Within r²SCAN, chlorine at the carbon position (site 2 of 4) in monoclinic Zr2CN (Pm) (25% Cl) is found to have a near-Fermi-level density of states (DOS, window half-width ≈ 0.4 eV) of 0.316 states/eV per atom.